Within r2SCAN, model 2 of the a-SiO2/a-InGaZnO4 interface with a nearby O vacancy and added Se (z = 0.5 Å into amorphous InGaZnO4, with z = 0 at interface 1) (remark: one site in one model; the glass itself may hold the carrier; includes a wider rearrangement of the stack; the same calculation in HSE06 missed its lab check) is found to have a transition level above valence band of amorphous InGaZnO4 (+2/0) of 0.76 eV.